LaHCl<sub>2</sub> [No. 194], neutral interstitial lithium atom, 32-atom host supercell, chemical potentials taken from the elemental phases by DFT-LDA (remark: doubtful: it includes the strain energy of another functional's geometry) => formation energy 0.21 eV
Ca<sub>5</sub>As<sub>4</sub>P<sub>4</sub> (010) surface [No. 12], t<sub>film</sub> = 6.0 Å by DFT-LDA => electron affinity 2.55 eV
half-Heusler ErNiSb [No. 216] by mBEEF => density of states within about 0.4 eV of the Fermi level 1.412 states/eV per atom, spin polarisation near the Fermi level -93.91 %, largest spin moment on one atom 2.642 μB
BaAs<sub>2</sub>P [No. 12], phosphorus-site silicon, site fraction 1/8 by hybrid DFT (HSE06) => substitution energy 1.15 eV
BaCuBiTe<sub>3</sub> (010) surface [No. 11], t<sub>film</sub> = 13.2 Å by hybrid DFT (HSE06) => theoretical smallest direct gap 1.455 eV
CdIn<sub>4</sub>As<sub>4</sub>Se [No. 160] by PET-OMAD-S (machine-learned potential) => lowest optical phonon at the zone centre (negative if imaginary) 29.35 cm⁻¹
Sr2CoTeO6 [P21/c], Ni substituting for Co, 1 in 4 by DFT (r2SCAN) => net spin moment of the cell 11 μB, largest spin moment on one atom 2.637 μB
LaIrPtSi2 [P4/nmm], (100) surface, 8.4 Å film by DFT (r2SCAN) => work function 4.17 eV